DFT results

compound	space group	case	functional	work function [eV]
monoclinic titanium selenide (Ti$_{11}$Se$_4$)	C2/m	(20-1) face, Ti termination above Se	DFT (r2SCAN)	3.53
trigonal lanthanum gallium tantalum oxide (La$_3$Ga$_5$TaO$_{14}$)	P321	(11-21) face, 2 O termination above O	DFT (r2SCAN)	2.94
orthorhombic CaSn intermetallic	Cmcm	(001) face, half a plane of CaSn termination above CaSn	DFT (r2SCAN)	3.66
post-perovskite RhCaO$_3$	-	(001) face, CaO termination above O	DFT (r2SCAN)	3.59
tetragonal Ir$_2$LaB$_2$C	I4/mmm	(110) face, half a plane of Ir termination above LaB$_2$C	DFT (r2SCAN)	3.76
orthorhombic yttrium germanide (Y$_3$Ge$_4$)	Cmcm	(010) face, half a plane of Ge termination above Y	DFT (r2SCAN)	3.19
hexagonal LaPd$_2$Ga$_3$ intermetallic	P6/mmm	(0001) face, LaPd$_2$ termination above 3 Ga	DFT (r2SCAN)	3.46
tetragonal Hf$_2$Ag intermetallic	I4/mmm	(001) face, half a plane of Ag termination above Hf	DFT (r2SCAN)	4.18
LaAg2	Imma	(101) surface, ending in 2 Ag over La	DFT (r2SCAN)	3.95
Ta2CoAl3	R-3m	(10-11) surface, ending in CoAl2 over Ta	DFT (r2SCAN)	4.55
Fe5Ir	Cmmm	(001) surface, ending in Fe2Ir over 3 Fe	DFT (r2SCAN)	4.92
C36 Zn$_2$Hf	P6$_3$/mmc	(10-10) face, half a plane of Zn termination above Hf$_2$Zn$_3$	DFT (r2SCAN)	4.22
rock-salt MnN	Fm-3m	(210) surface, ending in MnN over MnN	DFT (r2SCAN)	3.91
orthorhombic zirconium ruthenium oxide (Zr$_3$RuO)	Cmcm	(021) face, Zr termination above O	DFT (r2SCAN)	3.14
tetragonal zirconium nickel silicide (ZrNi$_2$Si$_2$)	I4/mmm	(001) face, Zr termination above Si	DFT (r2SCAN)	2.80
cubic La$_3$Pt$_3$Bi$_4$ intermetallic	I-43d	(100) face, La (out of LaPt) termination above 2 Bi	r2SCAN+rVV10	3.62
monoclinic barium calcium iridium oxide (Ba$_3$CaIr$_2$O$_9$)	C2/c	(130) face, 3 O termination above Ba$_3$CaIr$_2$O$_3$	DFT (r2SCAN)	4.19
tetragonal BaIn$_4$ intermetallic	I4/mmm	(101) face, Ba termination above In	DFT (r2SCAN)	2.24
Nd-Fe-Al compound NdFe4Al8	I4/mmm	(110) slab, terminated by 2 Al, with 2 Al and 2 Fe beneath	DFT (r2SCAN)	4.04
hexagonal zirconium ruthenium phosphide (ZrRu$_6$P$_4$)	P-6m2	(0001) face, Ru$_3$P$_3$ termination above ZrRu$_3$P	DFT (r2SCAN)	4.83
Sc8CoCu2	C2/m	(100) surface, ending in Sc over Cu	DFT (r2SCAN)	3.29
monoclinic Ba$_3$Se$_4$I$_2$	C2/c	(110) face, I termination above Se	r2SCAN+rVV10	5.38
orthorhombic scandium telluride (Sc$_3$Te)	Cmcm	(021) face, Sc termination above ScTe	DFT (r2SCAN)	3.33
tetragonal TiRu$_4$Al$_3$ intermetallic	I4/mmm	(001) face, 2 Ru termination above TiAl	DFT (r2SCAN)	4.08
hexagonal hafnium molybdenum silicide (Hf$_9$Mo$_4$Si)	P6$_3$/mmc	(0001) face, 3 Hf termination above Hf$_3$Mo$_3$Si	DFT (r2SCAN)	3.08
tetragonal thorium iridium silicide (ThIr$_2$Si$_2$)	P4/nmm	(001) face, Th termination above Ir	DFT (r2SCAN)	2.87
cerium silver germanide CeAg2Ge2	I4/mmm	(101) slab, terminated by half a plane of Ce, with Ag beneath	DFT (r2SCAN)	2.64
tetragonal manganese iron boride (Mn$_2$FeB$_2$)	P4/mbm	(110) face, half a plane of B termination above Mn	DFT (r2SCAN)	4.45
monoclinic Ir$_2$La$_6$Te$_3$Se	C2/m	(001) face, half a plane of Se termination above La	r2SCAN+rVV10	3.58
La5Ni2Al3	Cmcm	(001) surface, ending in La3Al over Ni	DFT (r2SCAN)	3.02
hexagonal vanadium gallium aluminum nitride (V$_4$GaAlN$_2$)	P-6m2	(0001) face, Ga termination above V	DFT (r2SCAN)	4.61
orthorhombic lanthanum platinum aluminum silicide (La$_2$Pt$_3$Al$_4$Si$_2$)	Cmmm	(010) face, half a plane of La termination above Si	DFT (r2SCAN)	2.37